Computed values

## tetragonal lithium copper oxide (Li3CuO3) (P4_2/mnm)
r2SCAN results
atomic volume: 9.5 A^3/atom